{"formula": "Sr6SnO8", "sg": "Fm-3m", "case": "O vacancy, site 24e at 0.21 0 0", "xc": "HSE", "remark": "further charges may be stable", "(2+/1+) level relative to the valence band maximum [eV]": 2.57, "(2+/1+) level's depth below the conduction band minimum [eV]": 1.40, "(1+/0) level relative to the valence band maximum [eV]": 2.87, "(1+/0) level's depth below the conduction band minimum [eV]": 1.09}
{"formula": "LaFe₄Al₈", "sg": "I4/mmm, No. 139", "case": "(110) slab, top layer a half layer of LaFe₂, then 2 Al", "xc": "r²SCAN", "WF [eV]": 3.13}
{"formula": "MgZr₃N", "sg": "Pm3̄m, No. 221", "case": "(110) slab, top layer a half layer of Zr, then MgZrN", "xc": "r²SCAN", "perpendicular relaxation of the outermost zirconium atoms away from the slab's central plane [Å]": -0.13}
{"formula": "goethite (FeO(OH))", "sg": "Pnma, No. 62", "case": "(100) slab, top layer O, then H, from the bulk band edges", "xc": "HSE", "EA [eV]": 4.20}
{"formula": "Zn₃(AsO₄)₂", "sg": "P2₁/c, No. 14", "xc": "r2SCAN with HSE06 band edges", "remark": "only lower bounds", "p-type limit of E_F − E_V [eV]": 1.50, "n-type doping limit (E_CBM − E_F) [eV]": 0.55}
{"formula": "Sr₂Cu(HSeO₃)₂(SeO₃)₂", "sg": "P1̄, No. 2", "case": "V_H× center, H-rich", "xc": "r²SCAN", "formation enthalpy [eV]": 2.49}
{"formula": "BaZn(CO₃)F₂", "sg": "P6₃/m, No. 176", "case": "(101̄0) slab, top layer a half layer of Ba, then O", "xc": "r²SCAN", "E − E_VBM of occupied surface states [eV]": 0.80, "energy separation of unfilled surface states below the conduction-band bottom [eV]": 0.37, "isotropic surface stress f (tensile positive) [N/m]": 0.1}
{"formula": "TmAgSi", "sg": "P6̄2m, No. 189", "case": "(101̄0) slab, top layer a half layer of Ag, then Si", "xc": "r²SCAN", "WF [eV]": 4.20}
{"formula": "MgRu2O8", "sg": "P1", "xc": "r2SCAN+rVV10", "distance to the convex hull [meV per atom]": 245, "energy of cohesion [eV/atom]": 4.51, "mass density [g cm⁻³]": 3.29}
{"formula": "BaSbF₅", "sg": "Pbcm, No. 57", "case": "(100) slab, top layer 2 F, then Sb", "xc": "r²SCAN", "surface energy per unit area [J m⁻²]": 0.29}
{"formula": "Ni3Pt4Sn", "sg": "I4/mmm", "case": "(001) surface, ending in half a plane of NiSn over 2 Pt", "xc": "r²SCAN", "isotropic surface stress f (tensile positive) [N/m]": 3.0}
{"formula": "CrO₂F₂", "sg": "P2₁/c, No. 14", "case": "(001) slab, top layer F, then O", "xc": "r2SCAN+rVV10", "perpendicular relaxation of the outermost fluorine atoms away from the slab's central plane [Å]": -0.18}
{"formula": "orthorhombic SiS2", "sg": "Ibam", "case": "S vacancy", "xc": "r2SCAN+rVV10 with HSE06 band edges", "remark": "further charges may be stable", "(0/1−) level relative to the valence band maximum [eV]": 3.48, "(0/1−) level's depth below the conduction band minimum [eV]": 0.37}
{"formula": "monoclinic HfO₂", "sg": "P2₁/c, No. 14", "case": "Sr_Hf–C_O complex", "xc": "HSE", "remark": "the host may rearrange around C_O–Sr_Hf(+1)", "metastable (1+/0) level relative to the valence band maximum [eV]": 3.42, "metastable (1+/0) level's depth below the conduction band minimum [eV]": 2.27}
{"formula": "Zn₂TeS", "sg": "Cm, No. 8", "xc": "r2SCAN with HSE06 band edges", "p-type limit of E_F − E_V [eV]": -0.57, "n-type doping limit (E_CBM − E_F) [eV]": 0.12}
{"formula": "BaSr₃F₈", "sg": "Pm3̄m, No. 221", "case": "vanadium replacing Sr", "xc": "r2SCAN with HSE06 band edges", "no. of unpaired electrons for defect charge +3": 0.00, "no. of unpaired electrons for defect charge +2": 1, "no. of unpaired electrons for defect charge +1": 2, "no. of unpaired electrons for defect charge 0": 3, "no. of unpaired electrons for defect charge -1": 4}